* bare alpha-Al2O3 (0001), surface Al atom (bonded to 3 O, and to O of the adsorbate; 0.2 Å above the adsorbate-free surface's top heavy atom) beside reacted SiMe3(OMe) (split into C3H9OSi (on Al and O) and CH3 (on Al)), coverage 0.73 per nm²: PBEsol ΔSCF on r2SCAN+rVV10 geometries (remark: its lab check passed, but had no case like this; its calibration, in a metal, may not carry over; other products may be lower) core-level Al 2p3/2 binding energy (from the vacuum level of the adsorbate-free surface, calibrated to one measured line) 78.40 eV